PH3 adsorbed on bare TiN(100), coverage 0.86 per nm², intact / rev-vdW-DF2 (remark: the program warned about an electronic state) / shortest bond from adsorbate P to surface Ti 2.64 Å